Calculated properties

Calculations on an O atom (bonded to 3 Ga; to 1 In and 3 Ga without the defect; 3.71 Å from the defect) at an O vacancy (charge +2; the missing O was bonded to 1 In and 2 Ga; nearest metals In at 1.9 Å, Ga at 2.0 Å, Ga at 2.1 Å, In at 3.3 Å and In at 3.4 Å) in amorphous In-Ga oxide (In:Ga = 1:2) with HSE06 on r²SCAN geometries (remark: such values missed their lab check; a learned potential made the glass; includes a lasting rearrangement of the glass) yield a nuclear quadrupole coupling constant C_Q of ¹⁷O of 6.68 MHz. With r²SCAN + Landauer transport, we obtain for Mg at the (10-12)[1-210] symmetric tilt grain boundary in hcp Ru (on Ru sites, solute coverage 1.46 atoms/nm²) (remark: this method missed its lab check on pure metals' clean boundaries; may not be converged) an additional specific resistance due to the solute of 0.046 fΩ m², an ASR (area-specific resistance) of 0.590 fΩ m², a mean reflection coefficient for electrons of 50.7 % and a Landauer conductance per unit cross-sectional area of 0.8596 ×10¹⁵ S/m². With ωB97X-D3(BJ), we obtain for the gas-phase oxidative addition RhCp + Si2H6 → Rh(SiH3)2Cp a product-state d_Si–Si of the scissile bond after cleavage of 2.91 angstrom, a Mayer bond order of the broken Si–Si bond in the product of 0.20, a Rh-Si distance (shorter new bond in the product) of 2.31 Å, a Rh-Si Mayer bond order (shorter new bond in the product) of 0.87, a Rh-Si distance (longer new bond in the product) of 2.32 Å and a Rh-Si Mayer bond order (longer new bond in the product) of 0.87. Calculations on the W adatom on Si-terminated W5Si3-type W5Si3(100) (ideal cut, lowest-energy termination) with PBEsol (remark: the same calculation in r2SCAN missed its lab check on pure metals' adatoms; a lower path may exist) yield a migration barrier across [001] of 2.11 eV and an activation energy Q for diffusion transverse to [001], formation plus migration, at exact stoichiometry and 300 °C of 2.92 eV. With ωB97M(2)//PBE0-D3(BJ), we obtain for the gas-phase reaction [BMe2F]2 → 2 BMe2F (remark: not checked against measurements; the dimer is a loose pair) a dissociation enthalpy (T = 298 K) of 10.6 kJ mol⁻¹. With HSE06 ΔSCF on r²SCAN+rVV10 geometries, we obtain for a surface O atom (bonded to H and Al; accepting an H bond from O, donating an H bond to Cl; 0.1 Å below the adsorbate-free surface's top heavy atom) beside reacted HfCl4 (split into Cl3Hf (on O) and Cl (with no bond to the surface)) on AlN(0001) with its top Al layer fully capped by OH and H2O in a 3:1 ratio (at a coverage of 1.00/nm²) (remark: its lab check passed, but had no case like this; the slab has an unscreened polarization field; the surface is metastable, as it has a lower form; the slab's own field lowers the top's lines by roughly 0.55 eV against the substrate's; other products may be lower) a binding energy E_b of the oxygen 1s level with respect to the vacuum level of the surface without adsorbates (calibrated to one measured line) of 535.83 eV. With r2SCAN, we obtain for interstitial hydrogen diffusion in RuTi intermetallic (Pm-3m, cubic) (at the top of the highest barrier on the 3D diffusion pathway, 1 Ru and 2 Ti neighboring H) an energy ħω of the lower of the two H modes transverse to the diffusion path (frozen lattice) of 192 meV and a ħω of H (stiffer of two modes perpendicular to the path, fixed host) of 238 meV. Calculations on an In atom (bonded to 5 O; to 6 O without the defect; 2.50 Å from the defect) at an O vacancy holding two H (charge +2; as one H on metal and a hydroxyl; the missing O was bonded to 1 In, 1 Ga and 1 Zn; nearest metals Zn at 1.9 Å, Ga at 2.0 Å, In at 2.5 Å, Ga at 2.7 Å and Ga at 3.1 Å) in amorphous InGaZnO4 with LAK on r²SCAN geometries (remark: such values missed their lab check, which had only other elements; a learned potential made the glass) yield a ¹¹⁵In NMR quadrupolar coupling parameter C_Q of 246 MHz. With ωB97M-V//PBE0-D3(BJ), we obtain for the gas-phase reaction Al(acac)I2 → Al(CH3C(O)CHC(CH2)O)I + HI (acac: acetylacetonate) (remark: not checked against measurements) a reaction enthalpy Δ_rH at T = 298 K of 275.4 kJ mol⁻¹. Calculations on the gas-phase dissociative electron attachment e⁻ + SiCl2(OMe) → SiCl2 + OCH3⁻ with CCSD(T)//ωB97X-D3(BJ) (remark: not checked against measurements) yield a thermodynamic threshold energy at 0 K of 1.52 eV. With HSE06, we obtain for an interstitial silver atom (Ag_i) in baddeleyite-type HfO2 (M_tot = 0 μ_B at q = +1, M_tot = 1 μ_B at q = 0) (remark: one charge is never the lowest (negative U); from an extrapolated curve; such values missed their lab check) a reorganisation energy λ for q = 0, starting at the q = +1 equilibrium geometry of 0.91 eV and a Huang–Rhys factor in charge state 0, starting from the geometry of charge state +1 of 25. Calculations on a Si dangling bond (backed by one Ge, one O and one Si) near the interface of HfO2/SiO2 on Si0.75Ge0.25(001) strained to Si (0.6 Å into the Si0.75Ge0.25 from interface 1, the upper (001) face of Si0.75Ge0.25 against SiO2, total charge 0, reaction: Si-H + H′2 → Si-H′ + HH′) with r²SCAN+rVV10 (remark: one path at one site in one model; more than one step, with one saddle converged; the same calculation in HSE06 missed its lab check) yield a transition-state energy relative to the isolated neutral passivated site and gas-phase H2 of 2.27 eV. With r²SCAN+rVV10//rev-vdW-DF2, we obtain for the reaction NbI2* + H* → NbI* + HI* on Si-terminated NbSi2(10-12) (remark: the same calculation in rev-vdW-DF2 missed its lab check; the surface itself rearranges; a lower path, on which other bonds change too, may exist) an activation energy relative to the separately adsorbed reactants of 2.63 eV. With LAK on r²SCAN geometries, we obtain for a Zn atom (bonded to 4 O at 1.91 to 2.06 Å) in a-InZnO (In:Zn = 1:3) (quenched, defect-free, sample ID 3) (remark: such values missed their lab check; a learned potential made the glass) a ⁶⁷Zn quadrupole coupling C_Q (eQV_zz/h) of 19.0 MHz. With DD-r²SCAN, we obtain for a copper atom occupying a tin lattice site (CuSn) in tetragonal rutile SnO2 (lowest formation energy configuration for each q) (remark: not checked against measurements) a defect relaxation volume in charge state +1 at E_F = E_VBM of -2.4 Å³ and a V_rel (q = +1, E_F = CBM) of 6.3 Å³. Calculations on the reaction Cu(CF3C(O)CC(CF3)O)(hfac)* → Cu(hfac)* + CF3C(O)CC(CF3)O* on Cu(111) (hfac: hexafluoroacetylacetonate) with optB88-vdW//rev-vdW-DF2 (remark: the same calculation in rev-vdW-DF2 missed its lab check; the saddle has no imaginary mode on a rigid slab; the top lies below the separated reactants or products) yield an activation energy (E_a) relative to the adsorbed reactant state of 0.13 eV.